Computed values

With LDA+SOC, we obtain for the (0 0 1) Pd surface (Fm3̄m) (9.7 Å thick film) a density of states N(E) averaged over approximately EF ± 0.2 eV of 2.028 states/eV per atom. With DFT (LDA), we obtain for ordered In₀.₅Ga₀.₅Te (R3̄m) a density of states N(E) averaged over approximately EF ± 0.2 eV of 0.405 states/eV per atom and a Fermi-surface average of vF of 9.703 10⁵ m/s. Calculations on the (1 0 0) Al2 Co1 Ni1 surface (P2₁) (4.6 Å thick film) with DFT-PBEsol yield a density of states N(E) averaged over approximately EF ± 0.2 eV of 0.834 states/eV per atom. With DFT-PBE, we obtain for a slab cut parallel to the (100) plane of Zn1 Zr2 (thickness ≈ 8 Å, Cu substituted for the outermost Zn) a density of states N(E) averaged over approximately EF ± 0.2 eV of 1.201 states/eV per atom. Calculations on H4 Li4 Rh1 (I4/m) with DFT (LDA) yield a density of states N(E) averaged over approximately EF ± 0.2 eV of 0.137 states/eV per atom. With DFT-PBEsol, we obtain for the (001) surface of rock-salt LaSb (Fm-3m) (6.5 Å film) (remark: doubtful) a density of states N(E) averaged over approximately EF ± 0.2 eV of 0.072 states/eV per atom. Calculations on L11 CuNi (R-3m) with DFT (LDA) (remark: doubtful) yield a density of states N(E) averaged over approximately EF ± 0.2 eV of 0.806 states/eV per atom. With DFT-PBE, we obtain for the (1 1 0) Co1 Mn1 Pd2 surface (Pmmm) (4.4 Å thick film) a density of states N(E) averaged over approximately EF ± 0.2 eV of 1.078 states/eV per atom, a DOS spin polarization near EF of -63.37 % and a largest single-site spin moment (m_max) of 3.975 Bohr magnetons. Calculations on the (0 0 1) Ni2 Si1 surface (Pnma) (7.0 Å thick film) with DFT-PBEsol yield a density of states N(E) averaged over approximately EF ± 0.2 eV of 0.498 states/eV per atom. With LDA (VWN), we obtain for the (0 0 1) FeB-type HfSi surface (10.4 Å thick film) a density of states N(E) averaged over approximately EF ± 0.2 eV of 0.626 states/eV per atom. With DFT-r2SCAN, we obtain for Ge2 Si2 Ta1 Ti1 (C2) a density of states N(E) averaged over approximately EF ± 0.2 eV of 0.275 states/eV per atom. Calculations on Ga1 In1 Pt1 (F4̄3m) with DFT-PBE yield a density of states N(E) averaged over approximately EF ± 0.2 eV of 0.383 states/eV per atom and a Fermi-surface average of vF of 10.85 10⁵ m/s. With DFT-r2SCAN, we obtain for the (111) surface of L12 Fe3Pt (Pm-3m) (4.2 Å film) a density of states N(E) averaged over approximately EF ± 0.2 eV of 0.834 states/eV per atom, a DOS spin polarization near EF of -66.55 % and a largest single-site spin moment (m_max) of 3.146 Bohr magnetons. With DFT-PBE, we obtain for the (0 1 0) ordered Hf₀.₅Ti₀.₅Si surface (P2₁/m) (7.4 Å thick film) a density of states N(E) averaged over approximately EF ± 0.2 eV of 0.597 states/eV per atom. Calculations on the (100) surface of VRh2Sn (I4/mmm) (8.0 Å film) with DFT-r2SCAN yield a density of states N(E) averaged over approximately EF ± 0.2 eV of 0.651 states/eV per atom, a DOS spin polarization near EF of 12.01 % and a largest single-site spin moment (m_max) of 2.027 Bohr magnetons. With DFT-r2SCAN, we obtain for the (1 0 0) Nb1 O4 Ti1 surface (I4̄m2) (3.9 Å thick film) a density of states N(E) averaged over approximately EF ± 0.2 eV of 0.371 states/eV per atom. With DFT (LDA), we obtain for the (1 0 0) Ir2 Ni1 Si6 surface (Immm) (7.8 Å thick film) a density of states N(E) averaged over approximately EF ± 0.2 eV of 0.380 states/eV per atom. Calculations on Al1 Cu1 Ni2 (Pmm2) with DFT-PBE yield a density of states N(E) averaged over approximately EF ± 0.2 eV of 0.541 states/eV per atom and a Fermi-surface average of vF of 3.989 10⁵ m/s. With DFT-PBE, we obtain for the (101̄0) Al1 C1 Cr1 Ti1 surface (P3̄m1) (7.7 Å thick film) (remark: doubtful) a density of states N(E) averaged over approximately EF ± 0.2 eV of 1.019 states/eV per atom. Calculations on the (0 1 0) oP10-FeB₄ surface (5.3 Å thick film) with DFT-r2SCAN yield a density of states N(E) averaged over approximately EF ± 0.2 eV of 0.324 states/eV per atom, a DOS spin polarization near EF of -19.76 % and a largest single-site spin moment (m_max) of 1.268 Bohr magnetons. With LDA+SOC, we obtain for Se1 Te1 Zr1 (R3m) (remark: doubtful) a density of states N(E) averaged over approximately EF ± 0.2 eV of 0.401 states/eV per atom. With DFT-PBE, we obtain for the (0 1 0) ordered Zr₁.₅Ti₀.₅N surface (Amm2) (3.8 Å thick film) a density of states N(E) averaged over approximately EF ± 0.2 eV of 0.915 states/eV per atom. With DFT-r2SCAN, we obtain for the (001) surface of Fe (Fm-3m) (3.4 Å film) a density of states N(E) averaged over approximately EF ± 0.2 eV of 0.750 states/eV per atom, a DOS spin polarization near EF of -65.34 % and a largest single-site spin moment (m_max) of 2.948 Bohr magnetons. With DFT-r2SCAN, we obtain for hcp Al (P6₃/mmc) a density of states N(E) averaged over approximately EF ± 0.2 eV of 0.385 states/eV per atom and a Fermi-surface average of vF of 15.42 10⁵ m/s.